When the (110) surface of Ba7In3O2 in Cmmm is calculated with DFT-r2SCAN, the E_surf is 0.49 J/m².
When the (10-1) facet of HfTl₂SeS₂ in P2₁/m is calculated with r²SCAN+rVV10, the E_surf is 0.26 J/m².
We ran r²SCAN+rVV10 on the (001) surface of HoSe2 in P4/nmm and found that its E_surf is 0.70 J/m².
When the (110) facet of PdNi₂Se₂ in I4/mmm is calculated with DFT-r2SCAN, the E_surf is 0.89 J/m².
We ran DFT-r2SCAN on the (101) facet of Ni₄Ti₃P₄ in Pm (NSP calculation) and found that its E_surf is 1.83 J/m².
We ran DFT-r2SCAN on the (131) facet of GaNd₃O₆ in Cmc2₁ and found that its E_surf is 1.26 J/m².
We ran r²SCAN+U on the (121) facet of orthoferrite FeTbO₃ and found that its E_surf is 1.37 J/m².
When the (101) facet of Dy₂CO in I4₁/amd is calculated with DFT-r2SCAN, the E_surf is 1.34 J/m².
We ran DFT-r2SCAN on the (100) facet of Al₃Sc₇ in Immm and found that its E_surf is 1.26 J/m².
When the (100) surface of In7GaP8 in F-43m is calculated with r²SCAN+rVV10, the E_surf is 1.11 J/m².
When the (110) facet of Os₂TaSc in Fm-3m is calculated with DFT-r2SCAN, the E_surf is 2.88 J/m².
We ran DFT-r2SCAN on the (001) facet of Ga₂Ca₃Ge₂SiO₁₂ in I4₁/acd and found that its E_surf is 1.60 J/m².
We ran r²SCAN+rVV10 on the (01-15) facet of ordered Sn₀.₁₂₅Ge₀.₈₇₅Te in R3m and found that its E_surf is 0.37 J/m².
We ran r²SCAN+rVV10 on the (111) facet of Ag₅SbS₄ in Cmc2₁ and found that its E_surf is 0.49 J/m².
When the (01-18) facet of Sn₄SbTe₃ in R-3m is calculated with r²SCAN+rVV10, the E_surf is 0.39 J/m².
We ran DFT-r2SCAN on the (021) facet of GaDy₃S₆ in Cmc2₁ and found that its E_surf is 0.63 J/m².
We ran DFT-r2SCAN on the (110) facet of NiFe₂B in I-4 and found that its E_surf is 2.35 J/m².
When the (331) facet of MoNb₂Hf in Fm-3m is calculated with DFT-r2SCAN, the E_surf is 2.33 J/m².
We ran DFT-r2SCAN on the (201) facet of TaRuSr₂O₆ in P4/mmm and found that its E_surf is 1.20 J/m².
We ran DFT-r2SCAN on the (11-2) facet of MnLa₃LiO₇ in P2₁/m and found that its E_surf is 1.15 J/m².
When the (210) surface of YPt2Zn4 in P42/mnm is calculated with DFT-r2SCAN, the E_surf is 1.30 J/m².
When the (321) surface of BaHg in Pm-3m is calculated with DFT-r2SCAN, the E_surf is 0.49 J/m².
We ran DFT-r2SCAN on the (103) surface of Ta2Ru in I4/mmm and found that its E_surf is 2.49 J/m².
We ran r²SCAN+rVV10 on the (331) facet of PdOsSc₂ in Fm-3m and found that its E_surf is 2.22 J/m².
We ran DFT-r2SCAN on the (111) facet of InCuLi₂ in F-43m and found that its E_surf is 0.75 J/m².
We ran DFT-r2SCAN on the (21-31) facet of AlLa₃O₆ in R-3 (remark: may be polar) and found that its E_surf is 1.01 J/m².
When the (001) facet of CuNaTe in P4/nmm is calculated with r²SCAN+rVV10, the E_surf is 0.30 J/m².
When the (311) surface of PoO2 in Fm-3m is calculated with r²SCAN+rVV10 (remark: perhaps lowered by a distortion), the E_surf is 0.81 J/m².
When the (131) facet of Al₃PrSrO₇ in Cmm2 is calculated with DFT-r2SCAN, the E_surf is 1.44 J/m².
We ran DFT-r2SCAN on the (10-13) facet of Nb₂Ba₄O₉ in P6₃/m and found that its E_surf is 0.82 J/m².
We ran DFT-r2SCAN on the (101) facet of Rh₂YB₂C in I4/mmm and found that its E_surf is 2.04 J/m².
When the (100) facet of Y₃CBi in Cmmm is calculated with r²SCAN+rVV10, the E_surf is 1.03 J/m².